potassium tantalate (Pm$\bar{3}$m, No. 221), P4mm symmetry prior to optimization | LDA | energy relative to the Pm$\bar{3}$m phase: 0.00 meV per atom | Poisson's ratio (Voigt–Reuss–Hill average): 0.245 | polycrystalline longitudinal elastic wave velocity v$_l$: 7.453 km s⁻¹ | transverse sound velocity v$_t$ of the polycrystalline aggregate: 4.329 km s⁻¹ | θ$_D$^el: 618.2 K [experiment: Poisson's ratio 0.27, Debye temperature 311 K (single crystal)]
Pd3Au (I4/mmm) | MACE-MPA-0 (machine-learned potential) | energy relative to the Pm$\bar{3}$m phase: 6.11 meV per atom
ordered Mg$_{0.75}$Zn$_{0.25}$O (P4/mmm, No. 123) | rigid-ion Morse (force field) | energy relative to the Pm$\bar{3}$m phase: -0.59 meV per atom